DFT results

Within DFT (LDA), AgCdO2 (silver cadmium oxide) [R-3m] is found to have a calculated VBM–CBM gap of 0.0 eV.

Within DFT-PBEsol, Cr3Te2Se [P-6m2] is found to have a ΔEf of 0.1 eV per atom.